First-principles data

## LiBe3B4N (P-6m2)
DFT-r2SCAN results
density ρ: 2.17 g/cc
energy relative to the most stable decomposition products: -26 meV atom⁻¹
atomisation energy per atom: 5.23 eV atom⁻¹
density of states at the Fermi energy: 0.07 per eV per atom

## Al2BC (P3m1)
DFT-r2SCAN results
mean atomic volume: 11 Å³/atom

## Sn2AsTe (R-3m)
G₀W₀@r2SCAN results
inelastic lifetime τ of 2 eV electrons in the G0W0 approximation: 15.2 fs
inelastic mean free path of electrons at 2 eV from one-shot GW: 18.5 nm
inelastic mean free path of electrons at 5 eV from one-shot GW: 2.4 nm
G0W0 hole lifetime at 2 eV: 7.4 fs
hole λ_inel (2 eV, G₀W₀): 6.6 nm

## rubidium zinc tin selenide Rb2ZnSnSe4 (I-42m)
DFT-r2SCAN results
density ρ: 4.69 g/cc
energy relative to the most stable decomposition products: 12 meV atom⁻¹
atomisation energy per atom: 3.04 eV atom⁻¹

## indium rhodium sulfide InRhS3 (R3c)
r2SCAN+rVV10 results
bulk modulus B: 112 GPa

## Y2BC2 (I4/mmm)
DFT-PBEsol results
density ρ: 5.03 g/cc
density of states at the Fermi energy: 0.49 per eV per atom

## Li3CuS8 (P21/c)
DFT-r2SCAN results
maximum local magnetic moment: 0.10 μ_B
Js: 0.07 T
unsigned degree of spin polarisation at EF: 49 %

## potassium cobalt oxide KCoO2 (Pbca)
r2SCAN+U+rVV10 results
computed direct gap Eg^dir: 1.53 eV

## barium bismuth fluoride Ba2BiF2 (I4/mmm), (101) facet
r2SCAN+rVV10 results
E_surf: 0.5 J m⁻²

## K2NaSbS4 (I-42m)
r2SCAN+rVV10 results
net magnetic moment μ: 0.0 μB per atom

## lutetium gallium oxide LuGaO3 (P6_3cm)
DFT-r2SCAN results
bulk modulus B: 185 GPa

## β-NaFeO2-type LiFeO2
r2SCAN+U, for one domain at 0 K results
magnitude of d33 along [001]: 9.4 pC/N